| Formula | Case | Theory | Remark | Result |
|---|---|---|---|---|
| inward migration of F at the mixed Mo/Si-terminated (110) surface of tetragonal MoSi$_{2}$ | 1.9 F atoms/nm², from its most stable site on the surface to that 2.15 to 4.3 Å deep | BEEF-vdW + harmonic transition-state theory on rescaled rev-vdW-DF2 geometries and vibrations | not checked against measurements; rough, as the saddle is mainly a motion of other atoms; the saddle leads to a state with a displaced host atom | log₁₀ k (T = 200 °C, k in s⁻¹) -49.8; log₁₀ k (T = 300 °C, k in s⁻¹) -39.0; log₁₀ k (T = 400 °C, k in s⁻¹) -31.5 |
| O diffusing outward at the Ru(10$\bar{1}$1) surface | the most weakly bound atom of an adsorbed layer of 15.1 O atoms/nm² (10 per cell), with the others left on the surface, from its most stable site up to 2.15 Å deep to that on the surface | rev-vdW-DF2 + harmonic transition-state theory | not checked against measurements; a lower route may have been missed; the highest saddle may be that of a move along the surface | log₁₀ k (T = 200 °C, k in s⁻¹) -0.3; log₁₀ k (T = 300 °C, k in s⁻¹) 2.1; log₁₀ k (T = 400 °C, k in s⁻¹) 3.8 |
| amorphous SrTiO3 | reaction Sr-O + H2 → Sr-H + H-O of one molecule with one Sr-O bond, at one 2.36 Å bond picked as typical, with the attacked Sr bonded to 8 O, and the leaving O to 1 Ti and 3 Sr at angles of 102°, 110° and 118° to the bond | transition-state theory on r2SCAN+rVV10 | not checked against measurements; a learned potential made the glass; other bonds change too; the search is unsure in glasses with a metal; reducing the cations instead may be far more favourable; includes the molecule's move from another atom, where it may react more easily; the attacked bond doesn't fully break; no tunnelling or back reaction | decadic logarithm of the rate coefficient in s⁻¹ for a molecule in the site neighbouring the bond at 400 °C -0.4; decadic logarithm of the rate coefficient in s⁻¹ for a molecule in the site neighbouring the bond at 900 °C 4.8 |
| outward transport of fluorine atoms at the TaSi$_{2}$ (10$\bar{1}$2) facet terminated by silicon | the most weakly bound atom of an adsorbed layer of 9.8 F atoms/nm² (10 per cell), with the others left on the surface, from its most stable site up to 2.15 Å deep to that on the surface | r2SCAN+rVV10 + harmonic transition-state theory on rescaled rev-vdW-DF2 geometries and vibrations | not checked against measurements; the layer reconstructs the surface, and other reconstructions may be lower; metastable, as a structure with a displaced host atom lies over 1 eV lower; the saddle leads to a state with another adatom moved | log₁₀ k (T = 200 °C, k in s⁻¹) 11.4; log₁₀ k (T = 300 °C, k in s⁻¹) 11.7; log₁₀ k (T = 400 °C, k in s⁻¹) 11.9 |
| migration of the F atom deeper into tetragonal WSi$_{2}$ at its Si-terminated (112) surface | the most weakly bound atom of an adsorbed layer of 4.8 F atoms/nm² (4 per cell), with the others left on the surface, from its most stable site up to 2.15 Å deep to that 2.15 to 4.3 Å deep | rev-vdW-DF2 + harmonic transition-state theory | not checked against measurements; a host atom moved far off its site | log₁₀ k (T = 200 °C, k in s⁻¹) -18.3; log₁₀ k (T = 300 °C, k in s⁻¹) -12.9; log₁₀ k (T = 400 °C, k in s⁻¹) -9.0 |
| inward transport of fluorine atoms at the (100)-oriented copper surface | the most weakly bound atom of an adsorbed layer of 5.1 F atoms/nm² (3 per cell), with the others left on the surface, from its most stable site on the surface to that 2.15 to 4.3 Å deep | rev-vdW-DF2 + harmonic transition-state theory | not checked against measurements; a lower route may have been missed; the saddle leads to a state with another adatom moved | log₁₀ k (T = 200 °C, k in s⁻¹) -20.9; log₁₀ k (T = 300 °C, k in s⁻¹) -15.2; log₁₀ k (T = 400 °C, k in s⁻¹) -11.1 |
| outward diffusion of H at the Al-terminated γ-TiAl(110) surface | indices of the four-atom cell, the most weakly bound atom of an adsorbed layer of 10.2 H atoms/nm² (7 per cell), with the others left on the surface, from its most stable site up to 2.15 Å deep to that on the surface, no tunneling | RPBE + harmonic transition-state theory on rescaled rev-vdW-DF2 geometries and vibrations | not checked against measurements; rough, as the saddle is mainly a motion of other atoms | log₁₀ k (T = 200 °C, k in s⁻¹) 4.6; log₁₀ k (T = 300 °C, k in s⁻¹) 6.0; log₁₀ k (T = 400 °C, k in s⁻¹) 7.0 |
| inward hopping of F at the Al termination of NiAl(100) | 1.5 F atoms/nm², from its most stable site on the surface to that up to 2.15 Å deep | r2SCAN+rVV10 + harmonic transition-state theory on rescaled rev-vdW-DF2 geometries and vibrations | not checked against measurements | log₁₀ k (T = 200 °C, k in s⁻¹) -41.8; log₁₀ k (T = 300 °C, k in s⁻¹) -32.4; log₁₀ k (T = 400 °C, k in s⁻¹) -25.8 |
| inward transport of fluorine atoms at the (100)-oriented rhodium surface | the most weakly bound atom of an adsorbed layer of 10.4 F atoms/nm² (6 per cell), with the others left on the surface, from its most stable site on the surface to that up to 2.15 Å deep | BEEF-vdW + harmonic transition-state theory on rescaled rev-vdW-DF2 geometries and vibrations | not checked against measurements; rough, as the saddle is mainly a motion of other atoms; the saddle leads to a state with another adatom moved | log₁₀ k (T = 200 °C, k in s⁻¹) -12.5; log₁₀ k (T = 300 °C, k in s⁻¹) -8.1; log₁₀ k (T = 400 °C, k in s⁻¹) -5.0 |
| WO$_{3}$ in non-crystalline form | reaction W-O + HCl → W-Cl + H-O of one molecule with one W-O bond, at one 1.93 Å bond picked as typical, with the attacked W bonded to 6 O, and the leaving O to 2 W at an angle of 109° to the bond | transition-state theory on r2SCAN+rVV10 | not checked against measurements; a learned potential made the glass; its cells are open ones, with large voids; may be several orders of magnitude too high; the search is unsure in glasses with a metal; the attacked bond doesn't fully break; no tunnelling or back reaction | decadic logarithm of the rate coefficient in s⁻¹ for a molecule in the site neighbouring the bond at 25 °C -4.4; log10(r/s⁻¹) for the per-bond rate r at 25 °C and an equilibrium gas pressure of 1 bar -4.5 |
| H-containing amorphous SiBCN (8 at.% H, simulated as Si$_{28}$B$_{24}$N$_{54}$C$_{8}$H$_{10}$) | reaction Si-C + CH3OH → Si-OCH3 + H-C of one molecule with one Si-C bond, at one 1.93 Å bond picked for a low transition state, with the attacked Si bonded to 3 N and 1 C, and the leaving C to 2 B and 2 Si at angles of 95°, 112° and 129° to the bond | transition-state theory on r2SCAN+rVV10 | not checked against measurements; the glass is a bond-switching model; this glass's gap and easiest reactions may be those of defects; may be several orders of magnitude too high; no tunnelling or back reaction | decadic logarithm of the rate coefficient in s⁻¹ for a molecule in the site neighbouring the bond at 25 °C -6.6; log10(r/s⁻¹) for the per-bond rate r at 25 °C and an equilibrium gas pressure of 1 bar -12.0 |
| oxygen out-diffusion at the Si-terminated MnP-type RhSi(011) surface | axes b < a < c, the most weakly bound atom of an adsorbed layer of 5.1 O atoms/nm² (4 per cell), with the others left on the surface, from its most stable site up to 2.15 Å deep to that on the surface | r2SCAN+rVV10 + harmonic transition-state theory on rescaled rev-vdW-DF2 geometries and vibrations | not checked against measurements; the saddle leads to a state with a displaced host atom | log₁₀ k (T = 200 °C, k in s⁻¹) 4.8; log₁₀ k (T = 300 °C, k in s⁻¹) 6.2; log₁₀ k (T = 400 °C, k in s⁻¹) 7.2 |
| outward diffusion of B at the Sc-terminated ScSi(010) surface | axes c < a < b, 1.7 B atoms/nm², from its most stable site up to 2.15 Å deep to that on the surface | rev-vdW-DF2 + harmonic transition-state theory | not checked against measurements; run without spin, though it may be magnetic; metastable, as a structure with a displaced host atom lies over 1 eV lower | log₁₀ k (T = 200 °C, k in s⁻¹) 7.3; log₁₀ k (T = 300 °C, k in s⁻¹) 8.3; log₁₀ k (T = 400 °C, k in s⁻¹) 9.0 |
| hydrogenated amorphous Si network (H$_{12}$Si$_{108}$) in which 10% of the atoms are H | reaction Si-H + NH3 → Si-NH2 + H2 of one molecule with one Si-H bond, at one 1.51 Å bond picked for a low product, with the attacked Si bonded to 1 H and 3 Si, and the leaving H to 1 Si | transition-state theory on r2SCAN+rVV10 | not checked against measurements; a learned potential made the glass; may be several orders of magnitude too high; the highest of 2 saddles; no tunnelling or back reaction | decadic logarithm of the rate coefficient in s⁻¹ for a molecule in the site neighbouring the bond at 25 °C 0.8 |
| diffusion of subsurface F toward the Al/Ru-terminated RuAl(110) surface | the most weakly bound atom of an adsorbed layer of 5.3 F atoms/nm² (4 per cell), with the others left on the surface, from its most stable site up to 2.15 Å deep to that on the surface | rev-vdW-DF2 + harmonic transition-state theory | not checked against measurements; almost no barrier, so only a formal rate | log₁₀ k (T = 200 °C, k in s⁻¹) 12.8; log₁₀ k (T = 300 °C, k in s⁻¹) 12.8; log₁₀ k (T = 400 °C, k in s⁻¹) 12.9 |
| inward hopping of F at the Si termination of ZrSi$_{2}$(021) | axes c < a < b, 1.6 F atoms/nm², from its most stable site up to 2.58 Å deep to that 2.58 to 5.16 Å deep | RPBE + harmonic transition-state theory on rescaled rev-vdW-DF2 geometries and vibrations | not checked against measurements; the saddle leads to a state with a displaced host atom | log₁₀ k (T = 200 °C, k in s⁻¹) 4.8; log₁₀ k (T = 300 °C, k in s⁻¹) 6.2; log₁₀ k (T = 400 °C, k in s⁻¹) 7.2 |